| Crystal | Symmetry | Case | Functional | Remark | Result |
|---|---|---|---|---|---|
| Mn2P2O7 | P21/c | -0.8% biaxial strain in the (001) plane | RPBE | not the ground state | orientationally averaged effective hole mass (harmonic average) 1.614 m0; maximum local spin moment 4.568 μ_B |
| Cd2ZnTe3 | I-4m2 | at 2 GPa | Stillinger-Weber (force field) | - | volume 30.7 Å^3/atom |